Calculated properties

Task: estimate the DFT (r2SCAN) result for kesterite-type Cu2ZnSiTe4.
Answer: bulk modulus K 56 GPa

Q: What does DFT (r2SCAN) give for Sc2InS4 (Fd-3m)?
A: The bulk modulus K is 58 GPa.

Task: estimate the DFT (r2SCAN) result for Sc2CuAl3 (P6_3/mmc).
Answer: bulk modulus K 100 GPa

Q: What does DFT (r2SCAN) give for Hf2Al (I4/mcm)?
A: The bulk modulus K is 116 GPa.

Q: What does DFT (r2SCAN) give for Dy2Cu3Ga (Cm)?
A: The bulk modulus K is 89 GPa.

Task: estimate the DFT (r2SCAN) result for Ba3Au3Zn (Imm2).
Answer: bulk modulus K 34 GPa

Task: estimate the DFT (r2SCAN) result for LuTa3O9 (Pnma).
Answer: bulk modulus K 184 GPa

Task: estimate the DFT (r2SCAN) result for K4SrU3O12 (Im-3m).
Answer: bulk modulus K 104 GPa

Task: estimate the r2SCAN+rVV10 result for NdSbSe (P4/nmm).
Answer: bulk modulus K 73 GPa

Q: What does DFT (r2SCAN) give for La2NF (R-3m)?
A: The bulk modulus K is 91 GPa.

Task: estimate the DFT (r2SCAN) result for Ba7TiTa8O16N8 (Pm).
Answer: bulk modulus K 114 GPa

Q: What does DFT (r2SCAN) give for BaY2PdO5 (P4/mbm)?
A: The bulk modulus K is 146 GPa.

Task: estimate the DFT (r2SCAN) result for MnCo8 (I4/mmm).
Answer: bulk modulus K 195 GPa

Q: What does DFT (r2SCAN) give for LaCuTeS (P2_1/c)?
A: The bulk modulus K is 65 GPa.

Task: estimate the DFT (r2SCAN) result for AuGe63 (P-43m).
Answer: bulk modulus K 70 GPa

Q: What does DFT (r2SCAN) give for ZnTa2N4 (Fd-3m)?
A: The bulk modulus K is 223 GPa.

Task: estimate the DFT (r2SCAN) result for V2TcRu (Fm-3m).
Answer: bulk modulus K 260 GPa

Q: What does r2SCAN+rVV10 give for Na3SnF7 (Cm)?
A: The bulk modulus K is 48 GPa.

Q: What does DFT (r2SCAN) give for KBO2 (R-3c)?
A: The bulk modulus K is 38 GPa.

Task: estimate the DFT (r2SCAN) result for DyRhH2 (P4/mmm).
Answer: bulk modulus K 127 GPa

Q: What does DFT (r2SCAN) give for Mo4Ni2N (Fd-3m)?
A: The bulk modulus K is 298 GPa.

Task: estimate the DFT (r2SCAN) result for Sc15IrMo8O48 (Fmm2).
Answer: bulk modulus K 198 GPa

Task: estimate the DFT-PBEsol result for Ba5BiIr4O18 (P1).
Answer: bulk modulus K 59 GPa

Task: estimate the r2SCAN+rVV10 result for ZrPdCu (P4/nmm).
Answer: bulk modulus K 153 GPa